rev-vdW-DF2 predicts that CH2C(O)CHC(O)O(ads) → CH2C(O)CHCO(ads) + O(ads) on the Rh(100) surface (remark: not checked against measurements) has a reaction energy E_rxn, non-interacting separate adsorbates of -0.13 eV.